[r²SCAN+SOC] In2PdY6 (P-62m), Zr-for-Y substitution (ZrY) (14-fold site), 1 in 18: density of electronic states g(E) within roughly 0.4 eV on either side of the Fermi level = 1.270 states/eV per atom
[r²SCAN+SOC] S2TaTe2W (P-6m2), Bi-for-Te substitution (BiTe), 1 in 8: density of electronic states g(E) within roughly 0.4 eV on either side of the Fermi level = 0.453 states/eV per atom